First-principles data

| formula | space group | method | remark | ΔE_mix vs. P1̄ W₃OsS₄ and P1̄ Cr₃OsS₄ [meV/atom] |
|---|---|---|---|---|
| Cr₃W₃Os₂S₈ | #1 | DFT (LDA) | doubtful: it includes the strain energy of another functional's geometry | 7.630 |